1. low-density a-InGaZnO4 (ρ = 5.24 g/cm³), O atom (bonded to 2 In and 1 Zn; 3.16 Å from the defect) at an O vacancy (charge +2; the missing O was bonded to 1 In and 2 Ga; nearest metals Ga at 1.9 Å, Ga at 2.2 Å, In at 2.7 Å, Ga at 3.2 Å and Zn at 3.5 Å): LAK on r2SCAN geometries (remark: such values missed their lab check; a learned potential made the glass) C_Q(¹⁷O) 5.13 MHz